Computed values

## In3ZrF7 (space group P1)
r²SCAN+rVV10 results
average net Bader charge per In atom: 0.90 e
average net Bader charge per Zr atom: 2.86 e
average net Bader charge per F atom: -0.79 e

## PtInF<sub>7</sub> (space group P2<sub>1</sub>/c)
DFT (r2SCAN) results
energy offset between the first and second valence bands: 0.00 eV

## BaGa<sub>2</sub>H<sub>2</sub> (space group P-3m1)
DFT (r2SCAN) results
imaginary part of the interband dielectric function at 3 eV: 15
imaginary part of the interband dielectric function at 5 eV: 6.4

## Ti5NbZn6 (space group Immm)
DFT (r2SCAN) results
average Bader volume of Ti: 12.0 Å^3
average Bader volume of Nb: 17.6 Å^3
average Bader volume of Zn: 17.9 Å^3

## Ba<sub>2</sub>Mn<sub>2</sub>OSe<sub>2</sub>F<sub>2</sub> (space group I4/mmm)
DFT (r2SCAN) results
Ba 5p orbital occupancy per atom: 6.0
barycentre of the filled part of the Ba 5p band referenced to the valence band edge E<sub>v</sub>: -12.86 eV
Mn 3d orbital occupancy per atom: 5.3
barycentre of the filled part of the Mn 3d band referenced to the valence band edge E<sub>v</sub>: -3.05 eV
O 2p orbital occupancy per atom: 5.2
barycentre of the filled part of the O 2p band referenced to the valence band edge E<sub>v</sub>: -4.21 eV

## LaPaGe<sub>2</sub>O<sub>8</sub> (space group I-4m2)
DFT (r2SCAN) results
r²SCAN energy gap without spin-orbit interaction: 3.25 eV

## TlMnBr<sub>2</sub>Cl (space group P4/mmm)
r²SCAN+U+rVV10 results
zz component of the Tl electric-field-gradient tensor in its principal axis system: -2.20 ×10²¹ V/m²
EFG asymmetry parameter η at the Tl site: 0.00
zz component of the Mn electric-field-gradient tensor in its principal axis system: -2.21 ×10²¹ V/m²
EFG asymmetry parameter η at the Mn site: 0.00
magnitude of the Mn quadrupole coupling constant: 17.7 MHz
highest nuclear quadrupole resonance frequency of manganese: 5.30 MHz

## ScMg<sub>2</sub>Ag (space group I4/mmm)
DFT (r2SCAN) results
Fermi-level density of states: 0.52 per eV per atom

## Ca<sub>4</sub>Pd<sub>3</sub>Pt (space group P4/mmm)
DFT (r2SCAN) results
orbital-resolved DOS at E<sub>F</sub> for Ca 3d (eV⁻¹ per Ca atom): 0.21
orbital-resolved DOS at E<sub>F</sub> for Pd 4d (eV⁻¹ per Pd atom): 0.13
orbital-resolved DOS at E<sub>F</sub> for Pt 5d (eV⁻¹ per Pt atom): 0.15

## Cs<sub>6</sub>CaS<sub>4</sub> (space group P6<sub>3</sub>mc)
r²SCAN+rVV10 shifted to the HSE06 gap results
refractive index for 589 nm light polarised normal to the c axis: 1.96
c-axis refractive index at 589 nm: 1.97

## CaAcZn<sub>2</sub> (space group Fm-3m)
DFT (r2SCAN) results
formation energy: -0.28 eV atom⁻¹

## SrPd<sub>2</sub>Si (space group Cmcm)
DFT (r2SCAN) results
V/N: 20.7 Å³ per atom

## Au14InSn (space group P4/mmm)
DFT (r2SCAN) results
ρλ along the worst axis: 11.4 ×10⁻¹⁶ Ω m²

## Sc4RuCu2Zn (space group R-3m)
DFT (r2SCAN) results
zz component of the Ru electric-field-gradient tensor in its principal axis system: 1.59 ×10²¹ V/m²
EFG asymmetry parameter η at the Ru site: 0.00
magnitude of the Ru quadrupole coupling constant: 17.7 MHz
highest nuclear quadrupole resonance frequency of ruthenium: 5.31 MHz
zz component of the Cu electric-field-gradient tensor in its principal axis system: -0.55 ×10²¹ V/m²
EFG asymmetry parameter η at the Cu site: 0.00

## Na2LiBiBr6 (space group R3)
r²SCAN+rVV10 shifted to the HSE06 gap results
photon energy hν at the 1 per micron onset of direct absorption: 4.34 eV
theoretical offset of the absorption onset above the band gap: 0.06 eV
photon energy hν at the 10 per micron onset of direct absorption: 4.45 eV
α at 589 nm (direct transitions only): 0.00 per μm
limiting efficiency of a 0.5-micrometre-thick solar cell based on the direct absorption spectrum: 0.0 %

## Y2Ru5InB2 (space group P4/mbm)
DFT (r2SCAN) results
unscreened plasma energy of the conduction electrons: 3.55 eV
smallest principal value of unscreened ħω_p: 2.56 eV
lowest plasmon energy: 13.20 eV
plasmonic figure of merit −ε′/ε″ at 633 nm: 0.17
total solar absorptance of an opaque surface: 44 %
T<sub>lum</sub> (film thickness 10 nm): 37 %